Computed values

RPBE on rescaled r2SCAN geometries gives the bound H–vacancy pair, with the vacancy on the Ni site, in trinickel aluminide (Pm-3m, #221) (remark: not checked against measurements; run without spin, though r2SCAN would give the crystal moments) a log10 of the vacancies per host atom needed to trap half of the H (100 °C) of -3.8, a log10 of the vacancies per host atom needed to trap half of the H (400 °C) of -2.5 and a log10 of the vacancies per host atom needed to trap half of the H (800 °C) of -1.9.